Computed values

When zinc-blende InSb (uniaxial strain ∥ [001]: +1%) is calculated with PBE+D3(BJ), the energy relative to the unstrained cell is 0.356 meV/atom and the uniaxial stress, positive in tension is 0.349 GPa.
When Li2MnFeO4 (I-4m2) (-1% uniaxial strain along [110]) is calculated with PET-OMat-S (machine-learned potential), the energy relative to the unstrained cell is 0.711 meV/atom and the uniaxial stress, positive in tension is -2.417 GPa.
When OS$_{3}$Ti$_{2}$ (Amm2) (uniaxial strain ∥ [010]: -0.8%) is calculated with DFT-r2SCAN (remark: doubtful: it includes the strain energy of another functional's geometry), the energy relative to the unstrained cell is 2.006 meV/atom.
We ran SevenNet-0 (machine-learned potential) on Ni8Ge5Si3 (Pm) (+3% shear strain between [100] and [010]) and found that its energy relative to the unstrained cell is 2.307 meV/atom and its shear stress is 1.902 GPa.
When C$_{4}$Si (R3m) (+2% (0001) biaxial strain) is calculated with GFN1-xTB (tight binding), the energy relative to the unstrained cell is 13.29 meV/atom and the mean in-plane stress, positive in tension is 13.48 GPa.
We ran CHGNet 0.3.0 (machine-learned potential) on Hg$_{2}$Te$_{3}$Zn (Imm2) (under uniaxial strain of +3% in the [010] direction, other dimensions fixed) and found that its energy relative to the unstrained cell is 2.684 meV/atom and its uniaxial stress, positive in tension is 0.720 GPa.
When KLaSi$_{4}$ (Pmmm) (+1% (100) biaxial strain) is calculated with MACE-MPA-0 (machine-learned potential), the energy relative to the unstrained cell is 0.962 meV/atom and the mean in-plane stress, positive in tension is 0.672 GPa.
We ran DFT-PBEsol on K2PdCl4 (P4/mmm) (+1.5% biaxial strain in the (001) plane) and found that its energy relative to the unstrained cell is 0.931 meV/atom and its mean in-plane stress, positive in tension is 0.428 GPa.
When As$_{2}$Ga$_{2}$Sr (P2$_{1}$/c) ((001) plane strained biaxially by -3%, remaining dimensions unchanged) is calculated with MACE-MPA-0 (machine-learned potential), the energy relative to the unstrained cell is 12.77 meV/atom and the mean in-plane stress, positive in tension is -2.895 GPa.
When cubic ClCsO$_{4}$ (F$\bar{4}$3m) (uniaxial strain ∥ [110]: -1%) is calculated with DFT-r2SCAN, the energy relative to the unstrained cell is 0.235 meV/atom and the uniaxial stress, positive in tension is -0.168 GPa.
We ran SevenNet-l3i5 (machine-learned potential) on Mn2SeTe (P-6m2) (-1.2% uniaxial strain along [0001]) and found that its energy relative to the unstrained cell is 0.196 meV/atom and its uniaxial stress, positive in tension is -0.232 GPa.
We ran SevenNet-l3i5 (machine-learned potential) on InGaPSb (R3m) (+4.5% shear strain between [0001] and [1-100]) and found that its energy relative to the unstrained cell is 3.460 meV/atom and its shear stress is 0.867 GPa.